Computed values

At the r²SCAN+rVV10 level, B2 MgAg (space group Pm-3m) (at 6 GPa) shows a DOS within ~0.2 eV of E_F of 0.249 states/eV per atom and a mean Fermi speed of 13.99 10⁵ m/s.
At the WC level, LaFe₃Sn₂ (space group P6/mmm, No. 191) ((0001) biaxial strain, ε = +1.6%) shows a DOS within ~0.2 eV of E_F of 0.892 states/eV per atom, a spin polarisation near the Fermi level of -17.06 %, a maximum local spin moment of 2.340 Bohr magnetons, a strain energy of 6.044 meV per atom and a direction-averaged in-plane stress σ_ip (positive for tension) of 2.976 GPa.
At the PBE+D3(BJ) level, VS₂ (space group P-3m1, No. 164) (in the unit cell of SnS₂) shows a DOS within ~0.2 eV of E_F of 1.157 states/eV per atom, a mean Fermi speed of 1.364 10⁵ m/s, a spin polarisation near the Fermi level of 89.75 % and a maximum local spin moment of 1.195 Bohr magnetons.
At the r²SCAN level, ReSSe (space group R3m, No. 160) shows a DOS within ~0.2 eV of E_F of 0.668 states/eV per atom and a mean Fermi speed of 3.641 10⁵ m/s.
According to r²SCAN, ZrCuHg2 (space group F-43m) (+2% biaxial strain in the (001) plane) has a DOS within ~0.2 eV of E_F of 0.397 states/eV per atom, a mean Fermi speed of 5.816 10⁵ m/s, a strain energy of 1.685 meV per atom and a direction-averaged in-plane stress σ_ip (positive for tension) of 1.092 GPa.
At the r²SCAN level, ZrMoN₂ (space group P4/mmm, No. 123) shows a DOS within ~0.2 eV of E_F of 0.611 states/eV per atom and a mean Fermi speed of 5.258 10⁵ m/s.
When Fe0.5Ni0.5 (alloy, Fm-3m) at ambient pressure is measured, the ordered moment is 2.54 μB (single crystal, for Fe, 300 K, disordered, neutron scattering). According to PBE, NiFe (space group Pm-3m, No. 221) (at a pressure of 2.5 GPa) has a DOS within ~0.2 eV of E_F of 1.556 states/eV per atom, a spin polarisation near the Fermi level of -80.84 % and a maximum local spin moment of 2.770 Bohr magnetons.
At the RPBE level, B1 VC (in the unit cell of VN) shows a DOS within ~0.2 eV of E_F of 0.558 states/eV per atom and a mean Fermi speed of 4.710 10⁵ m/s.